First-principles data

rev-vdW-DF2 gives a single W adatom on bare monoclinic WO3(001) (unreacted with the surface) (remark: the same calculation in r2SCAN+rVV10 missed its lab check; may include a change of the surface itself; an atom lies within the surface; rests on an intact structure that is metastable against reacting with the surface) an E_b = E_slab + E_atom − E_slab+atom of 6.86 eV.
r2SCAN+rVV10 gives a single W adatom on Ge(100)-(2×1):H (1 H per Ge dimer atom) (including any reaction with the surface) (remark: this method missed its lab check; an atom lies within the surface; it reacts with the surface, and a lower structure may well be missing) an E_b = E_slab + E_atom − E_slab+atom of 5.07 eV.
r2SCAN+rVV10 predicts that a lone Nb adatom on pristine Si(100) (asymmetric dimers, p(2×2) periodicity) (unreacted with the surface) (remark: this method missed its lab check; the intact adatom is only metastable) has an E_b = E_slab + E_atom − E_slab+atom of 5.75 eV.
rev-vdW-DF2 gives a single Nb atom adsorbed on monolayer 1T-HfS2 (unreacted with the surface) (remark: the same calculation in r2SCAN+rVV10 missed its lab check; the program warned about an electronic state) an E_b = E_slab + E_atom − E_slab+atom of 5.22 eV.
r2SCAN+rVV10 predicts that a single Ni adatom on β-Si3N4(10-10) with 4.5 NH2 and 4.5 NH per nm² (unreacted with the surface) (remark: this method missed its lab check; may include a change of the surface itself; an atom lies within the surface) has an E_b = E_slab + E_atom − E_slab+atom of 1.61 eV.
r2SCAN+rVV10 gives a single Pd atom adsorbed on clean InP(110) (including any reaction with the surface) (remark: this method missed its lab check; an atom lies within the surface; it reacts with the surface, and a lower structure may well be missing) an E_b = E_slab + E_atom − E_slab+atom of 3.89 eV.
DFT (PBEsol) gives Pd_1 on Ir(111) (unreacted with the surface) (remark: the same calculation in r2SCAN+rVV10 missed its lab check) an E_b = E_slab + E_atom − E_slab+atom of 3.97 eV.
RPBE predicts that a single Pt adatom on bare C54-TiSi2(001) (including any reaction with the surface) (remark: the same calculation in r2SCAN+rVV10 missed its lab check; it reacts with the surface, and a lower structure may well be missing; the thin slab distorts; the surface is metastable, as it has a lower form) has an E_b = E_slab + E_atom − E_slab+atom of 5.76 eV.
r2SCAN+rVV10 gives an isolated Mo adatom on clean m-ZrO2(-111) (unreacted with the surface) (remark: this method missed its lab check; rests on an intact structure that is metastable against reacting with the surface) an E_b = E_slab + E_atom − E_slab+atom of 1.28 eV.
r2SCAN+rVV10 predicts that a single Nb adatom on bare NiSi(010), in the setting Pnma, whose b is the shortest axis (including any reaction with the surface) (remark: this method missed its lab check; may include a change of the surface itself; it reacts with the surface, and a lower structure may well be missing; the thin slab distorts; the surface is metastable, as it has a lower form) has an E_b = E_slab + E_atom − E_slab+atom of 6.59 eV.
r2SCAN+rVV10 gives a single Fe adatom supported on a WS2 monolayer sheet (unreacted with the surface) (remark: this method missed its lab check) an E_b = E_slab + E_atom − E_slab+atom of 1.65 eV.
RPBE predicts that Sn_1 on Pt(111) (unreacted with the surface) (remark: the same calculation in r2SCAN+rVV10 missed its lab check) has an E_b = E_slab + E_atom − E_slab+atom of 4.51 eV.
HSE06+D3(BJ)//r2SCAN+rVV10 gives an isolated Fe adatom on clean wurtzite ZnO(10-10) (unreacted with the surface) (remark: the same calculation in r2SCAN+rVV10 missed its lab check) an E_b = E_slab + E_atom − E_slab+atom of 2.25 eV.
DFT (PBEsol) gives a single Rh adatom on bare IrO2(110) (unreacted with the surface) (remark: the same calculation in r2SCAN+rVV10 missed its lab check; the thin slab distorts) an E_b = E_slab + E_atom − E_slab+atom of 4.28 eV.
r2SCAN+rVV10 predicts that a single Fe adatom on bare rutile TiO2(110) (unreacted with the surface) (remark: this method missed its lab check; depends on the slab's thickness) has an E_b = E_slab + E_atom − E_slab+atom of 2.83 eV.
RPBE gives a single Mg adatom on bare CoSi2(111), ending in a Si-Co-Si trilayer (unreacted with the surface) (remark: the same calculation in r2SCAN+rVV10 missed its lab check) an E_b = E_slab + E_atom − E_slab+atom of 2.32 eV.
HSE06+D3(BJ)//r2SCAN+rVV10 predicts that a single Zn atom adsorbed on clean GaAs(110) (unreacted with the surface) (remark: the same calculation in r2SCAN+rVV10 missed its lab check) has an E_b = E_slab + E_atom − E_slab+atom of 0.98 eV.
RPBE predicts that a single Sb atom adsorbed on clean RuAl(110) (unreacted with the surface) (remark: the same calculation in r2SCAN+rVV10 missed its lab check) has an E_b = E_slab + E_atom − E_slab+atom of 3.59 eV.
r2SCAN+rVV10 gives a single Co adatom on α-cristobalite SiO2(101) with 4.9 NH2 per nm² (unreacted with the surface) (remark: this method missed its lab check; the surface is metastable, as it has a lower form) an E_b = E_slab + E_atom − E_slab+atom of 1.52 eV.